LDA gives the (100) surface of CaBe2N2 [I4/mcm] (11.1 Å film) (remark: doubtful: it includes the strain energy of another functional's geometry) a surface energy of 2.7 J/m². HISS gives Ni substituting for Zn (8-fold site) in Ca2Zn3Ga4Sn [C222] (1 in 9) a density of states within about 0.4 eV of the Fermi level of 0.199 states/eV per atom. HISS predicts that the (100) surface of La5CoAu2 [Pbam] (13.5 Å film) (remark: doubtful: it includes the strain energy of another functional's geometry) has a surface energy of 0.6 J/m². PBEsol gives the (001) surface of orthorhombic CaTiO3 [Pnma] (5.3 Å film) a surface energy of 1.0 J/m². evGW@r2SCAN gives Ge<sub>4</sub>Se<sub>5</sub>O<sub>3</sub> [P1] a calculated band gap of 3.5 eV. r2SCAN gives vanadium substituting for zirconium in ZrNi<sub>2</sub>Si<sub>2</sub> [I4/mmm] (1/5 substitution) a lattice constant a of 3.714 Å, a lattice constant c of 9.705 Å, a mean distance from the doped site to its 16 nearest neighbours of 2.953 Å and a change in volume per atom of -1.288 %. optPBE-vdW predicts that Zr<sub>6</sub>SiSb<sub>2</sub> [P-62m] has a density of states within about 0.2 eV of the Fermi level of 0.447 states/eV per atom. HSE06 gives a slab model of the (010) surface of HfAuN (~10 Å thick, indexed on the ordered crystal's axes, outermost Au replaced by Ag) a work function of 3.4 eV. HSE06 gives Au<sub>Mg</sub> (site 4 of 5) in Mg<sub>12</sub>In<sub>3</sub>Ga [P4/mmm] (1/48 substitution) a density of states within about 0.4 eV of the Fermi level of 0.331 states/eV per atom. HSE06 gives the (001) surface plane of HfB<sub>12</sub> (hafnium dodecaboride) [Fm-3m] (t<sub>film</sub> = 7.3 Å) a calculated band gap of 0.0 eV. r2SCAN+D3(BJ) predicts that Se substituting for O (next to 2 Ta) in Sr2TaNb4O9 [P4/mmm] (1 in 18) has a density of states within about 0.4 eV of the Fermi level of 0.213 states/eV per atom. HSE06 predicts that the (100) surface plane of Ba<sub>2</sub>Cu<sub>3</sub>Se<sub>2</sub>O<sub>2</sub> [I4/mmm] (t<sub>film</sub> = 4.0 Å) (remark: doubtful) has a density of states within about 0.2 eV of the Fermi level of 0.328 states/eV per atom.